Computed values

formula  space group  system  theory  remark  result
5-fold site on the CrF3(01-12) surface  -  top Cr atom (originally bonded to 5 F), 1.27 nm² supercell  r²SCAN+rVV10  -  Bader partial charge on the chromium atom 2.08 e; shortest Cr–surface bond length 1.84 Å
wurtzite BeO  P63mc  interstitial Cr  r2SCAN  may be far off, from a poor partition  QTAIM charge of the Cr atom with the defect in the -4 charge state -1.55 e
ordered In0.25Al0.75P  P-43m  Cr substituting for Al (CrAl), ordered alloy  r2SCAN  -  QTAIM charge of the Cr atom with the defect in the +1 charge state 1.14 e; QTAIM charge of the Cr atom with the defect in the 0 charge state 1.12 e; QTAIM charge of the Cr atom with the defect in the -1 charge state 1.02 e; QTAIM charge of the Cr atom with the defect in the -2 charge state 0.83 e